DFT results

Crystal  Space group  Functional  E_form [eV per atom]
InGeTe3  P-31m  r2SCAN+D3(BJ)  -0.27
Mo6SbAs  Pm-3  LDA  0.04
Ga7AlP4As4  P3m1  MACE-MPA-0+D3(BJ) (machine-learned potential)  -0.37
orthorhombic Ta3Nb2Pt  Cmmm, #65  MACE-MPA-0 (machine-learned potential)  -0.28